[r²SCAN] cubic NdCu4Ag (space group F-43m), (100) surface: surface energy σ = 1.40 J/m2
[r²SCAN] Fe4Zn9 (space group I-43m), (211) surface: surface energy σ = 1.46 J/m2
[r²SCAN] hexagonal Y2NiP2 (space group P6_3/mmc), (20-23) surface, NSP calculation: surface energy σ = 1.46 J/m2
[r²SCAN] tetragonal Cu2CdO4 (space group I4_1/a), (110) surface: surface energy σ = 1.39 J/m2
[r²SCAN] monoclinic Lu2ZrO5 (space group C2/m), (100) surface: surface energy σ = 0.64 J/m2
[r²SCAN] Na2CrO4 (space group Cmcm), (100) surface, no spin: surface energy σ = 0.39 J/m2
[r²SCAN] cubic Cs2InAlF6 (space group Fm-3m), (110) surface: surface energy σ = 0.28 J/m2
[r2SCAN+U] Fe2O3 (space group Ia-3), (111) surface: surface energy σ = 0.98 J/m2 [experiment: Fe2O3 (R-3c): mean surface energy = 1.35 J/m² (300 K)]